Calculated properties

HgSnSe (Cmme) (at 3 GPa) was studied in HSE06, where its calculated band gap equals 0.0 eV.
Within r2SCAN, Cs2Li2TiTe4 (C222) (remark: without LO-TO splitting) is found to have a highest Γ-point phonon frequency of 355 cm-1.
CaYCuAl (F-43m) (using the CaYCuGa cell parameters) was studied in PBEsol (remark: without LO-TO splitting), where its highest Γ-point phonon frequency equals 261 cm-1.
LaZn2HgSi (Fmm2) was studied in SevenNet-0 (machine-learned potential) (remark: doubtful: it relaxed to a cell whose proportions differ from the given one's by over 8%), where its max. Γ phonon freq. (computed cell) equals 245.0 cm-1 and its ΔE_mix vs. I4mm LaZn3Si and I4mm LaHg3Si equals -11.67 meV per atom.
Within r2SCAN, HfPtZn4 (P6/mmm) is found to have a ρ0λ along c of 12.99 10⁻¹⁶ Ω m².
Ag2InGaBr4I4 (P1) was studied in r2SCAN+D3(BJ)-ATM (remark: doubtful: it includes the strain energy of another functional's geometry), where its ΔE_mix vs. P1 AgGaBr2I2 and P1 AgInBr2I2 equals 0.868 meV per atom.
Within r2SCAN, AgCu2SbTe4 (I-42m) (under biaxial strain of +1.5% in the (110) plane, other dimensions fixed) (remark: without LO-TO splitting) is found to have a highest Γ-point phonon frequency of 164 cm-1.
Within r2SCAN+SOC, CaLaRu2Sn2 (P4mm) is found to have a formation energy of -0.5 eV per atom.